Within optB88-vdW, PdTi (P4/nmm) is found to have a calculated band gap of 0.00 eV.
Within HSE06 hybrid DFT, Al2GaScN4 (Cmmm) is found to have a calculated band gap of 3.48 eV.
Within PBE0, B2NP (R3m) is found to have a calculated band gap of 1.81 eV.
Within DD-r2SCANH, RhLiNa2Cl6 (R3) (+1.6% axial strain along [0001] at fixed cross-section) is found to have a calculated band gap of 5.69 eV.